At the SCAN level, HfSSe (space group P63mc) shows a computed smallest direct gap of 1.857 eV. In experiments on Ga0.6Al0.4As (alloy, F-43m), the band gap is 1.92 eV (film, 296 K, band-edge photoluminescence peak energy, composition by AES). According to PBEsol, ordered Ga₀.₆Al₀.₄As (space group I4̄m2, tetragonal) (-1.5% uniaxial strain along [100]) has a computed band gap of 0.89 eV.